First-principles data

According to r2SCAN+rVV10, a gain peak (mostly the O-H stretch of hydrogen-bonded OH bonded to Mo and Si) in the infrared difference spectrum (after less before, reacting groups only, field normal to the surface, 20 cm-1 line width) of the step Mo(CO)6 → Mo(CO)5* + CO on Q³ α-cristobalite SiO2(101) surface (4.9 SiOH nm⁻²) (slab model with a cell area of 1.6 nm²) (remark: such values missed their lab check in r2SCAN+rVV10; the product may have lower forms) has a harm. freq. of 3531 cm^-1.